First-principles data

formula; space group; case; theory; density of states within about 0.2 eV of the Fermi level [states/eV per atom]; spin polarisation near the Fermi level [%]; largest spin moment on one atom [μB]
Mo3 Si4 Tb2(010) surface; P21/c; 3.4 Å slab; GGA-PBEsol; 2.101; -68.94; 5.778